Simulation summary

Ca4FeO5 (I4/m), (100) facet, slab thickness = 7.3 Å by r²SCAN -> maximum site-projected spin moment 3.449 μ_B
Fe5BrO8 (Pmm2), large pair separation by HSE -> maximum site-projected spin moment 4.176 μ_B
RbCdCrCl6 (P312) by GGA-PBEsol -> maximum site-projected spin moment 2.729 μ_B
Na2Li2IrO4 (C2/m) by r2SCAN+rVV10 -> maximum site-projected spin moment 0.539 μ_B
ReCr2O6 (P42/mnm), (100) facet, slab thickness = 9.0 Å by PBEsol+U -> maximum site-projected spin moment 3.044 μ_B
Mn2Fe3Pt2Ni3 (P4mm), (110) facet, slab thickness = 5.5 Å by r2SCAN+rVV10 (remark: not the ground state) -> maximum site-projected spin moment 4.447 μ_B
Ba2TbNbO6 (I4/m) by r²SCAN -> maximum site-projected spin moment 5.866 μ_B
Ba2UCuO6 (I4/m), (100) surface, 5.7 Å film by GGA-PBEsol (remark: doubtful: the result may have an error that comes from the set-up or the analysis) -> maximum site-projected spin moment 0.446 μ_B
σ-Ni2P2O7, (010) facet, slab thickness = 14.7 Å by r2SCAN+rVV10 (remark: not the ground state) -> maximum site-projected spin moment 1.732 μ_B
M-TbTaO4, (010) facet, slab thickness = 5.5 Å by GGA-PBEsol -> maximum site-projected spin moment 5.782 μ_B
RaMnTeO6 (P312) by r2SCAN+rVV10 -> maximum site-projected spin moment 2.645 μ_B
Hf2FePtSb2 (I-42d), (110) facet, slab thickness = 6.6 Å by vdW-DF-cx -> maximum site-projected spin moment 1.092 μ_B
Dion–Jacobson phase CsSr2Nb3O10, Ir atom occupying a Nb lattice site (6-fold site), 1 out of 6 by r²SCAN (remark: doubtful) -> maximum site-projected spin moment 0.888 μ_B
GdZnPO (R-3m) by HSE -> maximum site-projected spin moment 6.850 μ_B
InCdTiCl6 (P312), (11-20) surface, 9.9 Å film by r²SCAN -> maximum site-projected spin moment 0.866 μ_B
Cs2Mn3Se4 (Ibam) by LDA (remark: not the ground state) -> maximum site-projected spin moment 4.744 μ_B
Li3UO4 (I4/mmm), (100) facet, slab thickness = 6.7 Å by GGA-PBEsol -> maximum site-projected spin moment 0.927 μ_B
BaLaFeO4 (I4mm) by HSE -> maximum site-projected spin moment 4.087 μ_B
TiVO4 (Pmma), (100) facet, slab thickness = 7.6 Å by r2SCAN+D3(BJ)-ATM (remark: doubtful: the result may have an error that comes from the set-up or the analysis) -> maximum site-projected spin moment 1.231 μ_B
NiSeO4 (Cmcm) by GGA-PBEsol -> maximum site-projected spin moment 1.567 μ_B
NaMoF6 (Fm-3m), (001) facet, slab thickness = 4.2 Å by HSE -> maximum site-projected spin moment 0.858 μ_B
Rb2MnI6 (Fm-3m), (111) facet, slab thickness = 19.2 Å by WC -> maximum site-projected spin moment 3.151 μ_B
InNiF6 (R-3), (10-10) surface, 5.8 Å film by HSE -> maximum site-projected spin moment 2.187 μ_B
Ba2CrNbO6 (Fm-3m) by r2SCAN-L (remark: not the ground state) -> maximum site-projected spin moment 2.684 μ_B